rev-vdW-DF2 run on Ni(Me-amd)2 adsorbed on Al-terminated Ni2Al3(10-11), Me-amd: N,N'-dimethylacetamidinate (remark: this method missed its lab check on binding energies; some starts fell apart, so it may be short-lived) finished: harmonic free energy of adsorption at 10 Pa (200 °C) = -3.66 eV, harmonic free energy of adsorption at 10 Pa (300 °C) = -3.30 eV, harmonic free energy of adsorption at 10 Pa (400 °C) = -2.95 eV